{"compound": "LaPt3Al2 (0001) surface", "space_group": "P6/mmm, #191", "system": "terminated by LaAl2 over 3 Pt", "method": "DFT (r2SCAN)", "work function [eV]": 3.81}
{"compound": "Sc0.65In0.35NbO4", "space_group": "P2/c, #13", "system": "random solid solution", "method": "DFT (r2SCAN)", "V/N [A^3/atom]": 11.8}
{"compound": "LaY3S6 (1 0 0) surface", "space_group": "P2_1/m, #11", "system": "terminated by S over Y and S, from the bulk band edges", "method": "DFT (r2SCAN)", "electron affinity (EA) [eV]": 3.90}
{"compound": "calcium hydroxychloride", "space_group": "P6_3mc, #186", "system": "Cl self-interstitial (Cl_i), at the chemical potential limit most favorable to the defect", "method": "r²SCAN with HSE06 band edges", "defect formation enthalpy with the Fermi energy at midgap [eV]": 1.73}
{"compound": "α-quartz SiO2", "space_group": "P3221", "system": "C on Si's site", "method": "r²SCAN with HSE06 band edges", "ZPL energy for electron capture by the +1 charge state [eV]": 5.76, "relaxation energy for electron capture in charge state +1 [eV]": 2.75, "mean phonon energy of the q → q − 1 electron-capture transition with q = +1 [meV]": 60, "HR factor S, lower limit (e⁻ capture, charge state +1)": 45.9, "classical electron capture barrier ΔEb (initial charge +1) [eV]": 0.82, "luminescence peak if a centre of charge +1 captures an electron radiatively [eV]": 3.01}
{"compound": "La2MgO4 (1 1 1) surface", "space_group": "Cmce, #64", "system": "terminated by Mg2O2 over O, from the bulk band edges", "method": "hybrid DFT (HSE06)", "electron affinity (EA) [eV]": 1.30}
{"compound": "PbTi2O5", "space_group": "Pmmn", "system": "(001) surface, ending in Pb over 2 O and 2 Ti, from the bulk band edges", "method": "hybrid DFT (HSE06)", "ionization potential (IP) [eV]": 5.21}
{"compound": "Nb0.75V0.25", "space_group": "Im-3m, #229", "system": "random solid solution", "method": "DFT (r2SCAN)", "ΔEf [eV atom⁻¹]": 0.05}
{"compound": "MoN", "space_group": "P63/mmc", "system": "dilute Ir solute", "method": "DFT (r2SCAN)", "remark": "it replaces Mo; with a chemical potential of 0.0 eV for the replaced atom", "enthalpy of solution from the pure element [eV]": 3.34}
{"compound": "Sr4Ti3IrO12 (0 0 1) surface", "space_group": "P4/m, #83", "system": "terminated by Ti2O4 over Sr2O2, from the bulk band edges", "method": "DFT (r2SCAN)", "ionization potential (IP) [eV]": 5.51}
{"compound": "wurtzite-derived Mg2SbN3", "space_group": "Cmc2_1, #36", "system": "N on the Sb site (NSb), Δμ from equilibrium with the host's decomposition products", "method": "r²SCAN with HSE06 band edges", "defect formation enthalpy with the Fermi energy at midgap [eV]": 4.58}
{"compound": "baddeleyite-type titanium dioxide", "space_group": "P2_1/c, #14", "system": "vanadium incorporated on the Ti sublattice, at the chemical potential limit most favorable to the defect", "method": "r²SCAN with HSE06 band edges", "E_form at the VBM (q = +1) [eV]": -1.53, "E_form at the VBM (q = 0) [eV]": 0.45, "E_form at the VBM (q = -1) [eV]": 3.02}
{"compound": "Lu0.25Sc0.75VO4", "space_group": "I4_1/amd, #141", "system": "random solid solution", "method": "DFT (r2SCAN)", "E_mix [meV/atom]": 2.7, "regular solution parameter Ω [eV per shared site]": 0.086, "density ρ [g/cm^3]": 4.45, "relative excess volume V^E/V_Vegard [%]": 0.1}
{"compound": "P2N6H10S", "space_group": "P2_1/c, #14", "system": "Br incorporated on the S sublattice (BrS)", "method": "r²SCAN+rVV10 with HSE06 band edges", "unpaired electron count at charge +1": 0.00, "unpaired electron count at charge 0": 1, "unpaired electron count at charge -1": 0.00}
{"compound": "TaOI2", "space_group": "C2/m, #12", "system": "O-site vacancy (VO), Δμ from equilibrium with the host's decomposition products", "method": "r²SCAN+rVV10 with HSE06 band edges", "E_form at the VBM (q = +2) [eV]": 0.30, "E_form at the VBM (q = +1) [eV]": 1.12}
{"compound": "La3YO6", "space_group": "R-3, #148", "system": "O-site vacancy (VO), Wyckoff position 18f (0.03, 0.21, 0.41)", "method": "r²SCAN with HSE06 band edges", "remark": "further charges may be stable", "(2+/+) CTL above the VBM [eV]": 2.94, "(2+/+) CTL below the CBM [eV]": 2.44, "(+/0) CTL above the VBM [eV]": 4.16, "(+/0) CTL below the CBM [eV]": 1.22}
{"compound": "Ba3IrO7 (0 0 1) surface", "space_group": "P4/mbm, #127", "system": "terminated by 2 O over BaIrO2", "method": "DFT (r2SCAN)", "work function [eV]": 6.21}
{"compound": "Cu0.267Pd0.733RhO2", "space_group": "R-3m", "system": "random alloy", "method": "DFT (r2SCAN)", "average copper–oxygen nearest-neighbour (NN) separation [angstrom]": 1.88, "average palladium–oxygen nearest-neighbour (NN) separation [angstrom]": 1.99}
{"compound": "ScGa3N4 (1 1 -1) surface", "space_group": "Cm, #8", "system": "terminated by Ga2N2 over ScGaN2 and, on the other side, terminated by ScGaN2 over Ga2N2", "method": "DFT (r2SCAN)", "mean surface energy γ [J/m^2]": 1.56, "ESS − EV (filled surface states) [eV]": 0.33, "empty surface state depth below EC [eV]": 0.34, "mean tensile surface stress τ (in-plane average) [N/m]": -0.4}
{"compound": "Cu2CdSiTeSe3", "space_group": "Cm", "system": "Te vacancy", "method": "DD-RSH-CAM", "(2+/0) CTL above the VBM [eV]": 0.41, "(2+/0) CTL below the CBM [eV]": 1.37}
{"compound": "YZnPO", "space_group": "R-3m, #166", "system": "S incorporated on the P sublattice (SP)", "method": "r²SCAN with HSE06 band edges", "remark": "further charges may be stable", "(+/−) CTL above the VBM [eV]": 1.79, "(+/−) CTL below the CBM [eV]": 0.25}
{"compound": "rock salt magnesium sulfide", "space_group": "Fm-3m, #225", "system": "Mg-site vacancy (VMg)", "method": "r²SCAN with HSE06 band edges", "ZPL energy for electron capture by the -1 charge state [eV]": 2.79, "relaxation energy for electron capture in charge state -1 [eV]": 0.59, "mean phonon energy of the q → q − 1 electron-capture transition with q = -1 [meV]": 39, "HR factor S, lower limit (e⁻ capture, charge state -1)": 15.3, "classical electron capture barrier ΔEb (initial charge -1) [eV]": 2.03, "luminescence peak if a centre of charge -1 captures an electron radiatively [eV]": 2.20}
{"compound": "CuHg2GaS4", "space_group": "I-4, #82", "system": "Cu on the Hg site (CuHg), at (0, 0, 0.5) on the 2b Wyckoff position", "method": "DD-RSH-CAM", "(0/−) CTL above the VBM [eV]": 1.00, "(0/−) CTL below the CBM [eV]": 0.27}
{"compound": "Zn3TeSe2", "space_group": "Cc, #9", "system": "Se self-interstitial (Se_i)", "method": "r²SCAN+rVV10 with HSE06 band edges", "(2+/+) CTL above the VBM [eV]": 0.16, "(2+/+) CTL below the CBM [eV]": 2.11, "(+/0) CTL above the VBM [eV]": 0.30, "(+/0) CTL below the CBM [eV]": 1.97, "(0/2−) CTL above the VBM [eV]": 2.24, "(0/2−) CTL below the CBM [eV]": 0.03}